Calculated properties

[HISS] Sc2HfNiCu2Al3 (Amm2): DOS near E_F (about ±0.2 eV) = 0.330 states/eV per atom
[RS-DDH] NaHClBr (Cm), S dopant on a Br site, on 1 of 9 sublattice sites (remark: doubtful): calculated widest gap in the density of states around E_F = 4.195 eV
[MS1] indium tin chromium fluoride (InSnCrF6) (P3) (remark: doubtful: it includes the strain energy of another functional's geometry): E_f = -2.3 eV/atom
[r²SCAN+D3(BJ)] Rb2K2CdP2 (R-3m): E_f = -0.4 eV/atom
[hybrid DFT (HSE06)] Ti5Sn3 intermetallic (P6_3/mcm), Lu dopant on a Ti site (8-fold site), on 1 of 20 sublattice sites: DOS near E_F (about ±0.4 eV) = 0.524 states/eV per atom
[DFT (PBEsol)] LiAg3Bi4Zr2O8Se4 (C222): E_f = -1.5 eV/atom
[DFT (r2SCAN)] In4Ga2PAs5 (Pmm2), neutral In vacancy (site 3 of 4), 24-atom cell, chemical potentials of the pure elements: E_form = 3.9 eV
[DFT (PBEsol)] L10 NiCu, Co dopant on a Ni site, on 1 of 16 sublattice sites: substitutional energy = 0.4 eV
[DSH] SrH2PbO2Br2 (Cm): calculated widest gap in the density of states around E_F = 5.414 eV, calculated energy gap between occupied and unoccupied states = 5.414 eV
[DFT (PBEsol)] YNiP2 (I-4m2), (100) surface, 5.7 Å film: calculated electronic band gap = 0.0 eV
[hybrid DFT (HSE06)] Ag3VS3Se (R3m): calculated electronic band gap = 1.7 eV
[DFT (r2SCAN)] calcium chromium nitride (Ca2CrN3) (P-1), (1 0 0) facet, t_film = 14.1 Å: conduction band minimum below the vacuum level = 1.6 eV
[DFT (r2SCAN)] PdAu2 intermetallic (R-3m), (10-11) facet, t_film = 8.6 Å: surface formation energy = 1.4 J/m^2
[DFT (PBEsol)] Eu2IrPt3 (R-3m): E_f = -0.9 eV/atom
[hybrid DFT (HSE06)] wolframite-type magnesium molybdate, Ga dopant on a Mo site, on 1 of 4 sublattice sites (remark: doubtful: the k-mesh, or the interpolation on it, may be too coarse): calculated energy gap between occupied and unoccupied states = 0.223 eV
[SevenNet-0 (machine-learned potential)] KAcSeTe (R3m), neutral antisite Ac on the K sublattice, 28-atom cell, chemical potentials of the pure elements: E_form = -0.6 eV
[hybrid DFT (HSE06)] ZrNbGa intermetallic (I4/mmm), (1 0 0) facet, t_film = 3.8 Å (remark: doubtful: it includes the strain energy of another functional's geometry): surface formation energy = 2.2 J/m^2
[hybrid DFT (HSE06)] copper tin gallium oxide (CuSn2GaO4) (C2/m), (1 0 0) facet, t_film = 11.3 Å: surface formation energy = 0.2 J/m^2
[r²SCAN+SOC] platinum copper antimonide (Pt6Cu5Sb) (Immm), (0 0 1) facet, t_film = 17.8 Å: DOS near E_F (about ±0.2 eV) = 0.438 states/eV per atom
[DFT (PBEsol)] tantalum vanadium silicide (TaV2Si6) (C222): E_f = -0.6 eV/atom
[PET-MAD-S 1.6 (machine-learned potential)] ZrV6Sn4 intermetallic (C2/m), neutral Sn vacancy (12-fold site), 33-atom cell, chemical potentials of the pure elements: E_form = 3.1 eV
[revTPSS] LiMgBN2 (I-4m2), (1 0 0) facet, t_film = 3.8 Å: conduction band minimum below the vacuum level = 1.9 eV
[DFT (r2SCAN)] Y4RhNi3 intermetallic (Pmm2), Fe dopant on a Ni site (site 1 of 3), on 1 of 12 sublattice sites: length of lattice vector a = 3.891 Å, cell parameter along the b axis = 4.031 Å, lattice parameter c = 10.51 Å, mean dopant-site bond length (CN = 2) = 2.310 Å, change in average atomic volume = 0.993 %
[DFT (PBEsol)] PdAuBi4 (P21/c) (remark: without LO-TO splitting): highest optical phonon frequency at Γ = 162 cm^-1